Simulation summary

Crystal & Case & Method & Remark & Gibbs free energy at 25 °C of the upper point relative to the lower point (points taken from the ωB97M-V barrier) [kJ mol⁻¹] \\
\hline
Ge–Ge bond scission by H$_2$F$_3$⁻ in water for the germanium model cluster Ge(GeH$_3$)(OH)$_2$–GeH$_3$ & 3 further explicit waters, etchant at 1 mol/L, associative path & B3LYP-D4/C-PCM & this method missed its lab check; ωB97M-V's barriers for Ge and SiGe are far above those from measured etch rates & 124.3 \\
H$_3$PO$_4$-induced splitting of GeH$_2$(OH)-TeGeH$_3$ (GeTe model cluster) at its Ge–Te bond under aqueous conditions & 3 further explicit waters, etchant at 1 mol/L, direct path with no adduct & B3LYP-D4/C-PCM & this method missed its lab check; the vibrations don't confirm a saddle & 82.3 \\